Calculated properties

alpha-aluminum(III) oxide (space group R3̄c), F(O)–Y(Al), charge +1, atom: F with 3 Al at 1.93 to 2.20 Å and 1 Y at 2.39 Å, part of the defect
functional: r2SCAN
net Bader charge on F in the ground state: -0.92 e